DFT results

Within r²SCAN, the (10-10) surface of Mg3Y3AuCu2 [P-62m] (19.2 Å film) is found to have a γ_surf of 1.27 J/m^2.